Within r²SCAN+rVV10, a (110) slab of AgMg2GaS4 (silver magnesium gallium sulfide) (Pmn21, orthorhombic) is found to have a surface energy of 0.60 J/m².